Calculated properties

We ran WC on the (11-20) surface of LaCrAs2 [R-3m] (8.0 Å film) and found that its net moment is 0.76 μB per atom.

When neutral antisite Ge on the Ir sublattice (10-fold site) in IrTiGe [#190] (simulation box of 36 atoms) is calculated with SCAN, the density of states within about 0.4 eV of the Fermi level is 0.445 states/eV per atom.

We ran DFT-r2SCAN on a Bi substitutional on As in gallium(III) arsenide (GaAs) [#136] (1 in every 16 substituted) and found that its lattice constant a is 6.973 Å, its lattice constant c is 4.037 Å, its mean distance from the doped site to its 4 nearest neighbours is 2.660 Å and its change in volume per atom is 2.170 %.

When neutral interstitial Zn in Zn3Co2Sc3 [#189] (24-atom simulation cell, with respect to the elemental phases) is calculated with DFT-PBEsol, the defect formation energy is -0.03 eV.

When a (110)-oriented surface of In5Y4Ba [#123] (8.0-Å-thick slab) is calculated with SOGGA, the density of states within about 0.2 eV of the Fermi level is 0.985 states/eV per atom.

When PtNiS4 [P2/m] is calculated with r2SCAN+D3(BJ), the energy of formation is -0.43 eV per atom.

We ran AM05 on Zr2PdCo3Si4 [#21] (remark: doubtful: it includes the strain energy of another functional's geometry) and found that its energy of mixing from Co2ZrSi2 and Pd2ZrSi2 in the I4/mmm structure is 25.46 meV/atom.

We ran r2SCAN+SOC on PdFe2B2 [#127] and found that its computed band gap is 0.00 eV.

When a neutral vacant Sc site (site 2 of 4) in ScYN2 [#25] (simulation box of 32 atoms) is calculated with r2SCAN+D3(BJ)-ATM (remark: doubtful: the moment doesn't fit the electron count, so bands are partly filled on this k-mesh), the net spin moment of the cell is 2.172 μB and the largest spin moment on one atom is 0.322 μB.

We ran PET-OMAD-S (machine-learned potential) on AlAuCa [#129] and found that its lowest optical phonon at the zone centre (negative if imaginary) is 71.78 cm⁻¹.

We ran r2SCAN+SOC on the (001) surface of MoSi2 [Pnma] (4.2 Å film) and found that its computed band gap is 0.00 eV.

We ran DFT-r2SCAN on AlB2-type niobium diboride and found that its density of states within about 0.4 eV of the Fermi level is 0.330 states/eV per atom.

When the (100) surface of SrIn5 [Cmmm] (9.4 Å film) is calculated with DFT-r2SCAN, the mean distance to the nearest neighbour is 3.190 Å, the distance between the film's outermost nuclei is 7.383 Å and the shortest distance between two atoms is 3.037 Å.

When Hg substituting for In (site 2 of 3) in In7As4Sb3 [R3] (7.14% Hg) is calculated with DFT-r2SCAN, the lattice constant a is 11.74 Å, the lattice constant c is 10.94 Å, the mean distance from the doped site to its 4 nearest neighbours is 2.719 Å and the change in volume per atom is -0.337 %.

We ran rVV10 on a neutral vacant Ga site (next to 1 In and 3 S) in Ga3InSe2S2 [#164] (simulation box of 48 atoms) (remark: doubtful) and found that its net spin moment of the cell is 0.369 μB and its largest spin moment on one atom is 0.030 μB.

When the (100) surface of RbSrSb [P4/nmm] (5.6 Å film) is calculated with DFT (LDA) (remark: doubtful: it includes the strain energy of another functional's geometry), the surface energy is 0.33 J/m².

When the (010) surface of Pt3Pd2Ga [C2/m] (8.4 Å film) is calculated with DFT-PBEsol, the work function is 5.09 eV.

When a (110)-oriented surface of RhRb3H6 [#225] (9.1-Å-thick slab) is calculated with DFT-HSE06, the computed smallest direct gap is 3.074 eV.

When a C substitutional on B in Mn2YB2 [#139] (1 in every 10 substituted) is calculated with DFT-PBEsol, the density of states within about 0.4 eV of the Fermi level is 0.740 states/eV per atom, the spin polarisation near the Fermi level is 22.45 %, the net spin moment of the cell is 9.751 μB and the largest spin moment on one atom is 1.073 μB.

When a neutral N vacancy (next to 1 Al and 3 In) in In4GaAlN6 [P3] (36-atom cell, from the pure elements) is calculated with DFT-r2SCAN, the defect formation energy is 2.31 eV.

We ran DFT-HSE06 on a (010)-oriented surface of TlRbCsSb [#44] (9.3-Å-thick slab) and found that its electron affinity is 1.90 eV.

When a (100) film of Zr2PdH2 (about 8 Å thick, with O for the outermost H) is calculated with DFT-r2SCAN, the work function is 3.65 eV.

When a (10-10)-oriented surface of CrV5 [#194] (8.5-Å-thick slab) is calculated with DFT (LDA), the work function is 4.02 eV.

When a film, in (10-10) orientation, of dihafnium silicide (Hf2Si) (approximately 12 Å thick) is calculated with DFT-HSE06, the work function is 3.89 eV.